Calculated properties

* C6H8Cl2CuN4 (P-1): r2SCAN+rVV10 electron effective mass at 2° from the a axis 6.7 m0, conduction-band effective mass 6° off the ac-plane normal 34 m0
* C₁₀H₁₀Br₂O₂ (Cc): r2SCAN+rVV10 electron m* (∥ c) 2.1 m0, conduction-band effective mass along the bc-plane normal 31 m0
* K₂PdC₄N₄ (P2₁/c): r2SCAN meta-GGA a-axis electron effective mass 1.0 m0, electron effective mass me* along the b direction 3.0 m0
* C₁₄H₂₈N₂O₁₂Zn (P1̄): r2SCAN+rVV10 effective mass mn* for electrons 18° away from [011̄] 12 m0, effective mass mn* for electrons 10° away from [011] 35 m0